DFT results

r²SCAN+rVV10 run on CuMg₂Sr₂As₃(101̄1) surface in #194 (remark: may be polar) finished: surface energy = 0.94 J/m2